{"compound": "Mo5Ta3", "space_group": "Cmmm, no. 65", "system": "neutral Mo-on-Ta antisite defect (site 1 of 2), Mo-rich limit, 32-atom supercell", "method": "HSE06", "remark": "doubtful: it includes the strain energy of another functional's geometry", "defect formation energy [eV]": -0.12}
{"compound": "Ru3Ir2Co", "space_group": "P-3m1", "method": "r2SCAN", "net moment [μB per atom]": 0.41}
{"compound": "ordered Ge0.5Si0.5O2", "space_group": "Cc, no. 9", "method": "r2SCAN", "mean distance from Ge to its 4 nearest neighbours [Å]": 1.734}
{"compound": "chalcopyrite CuGaTe2", "space_group": "I-42d", "method": "PBEsol", "volume [Å³ per atom]": 26.8}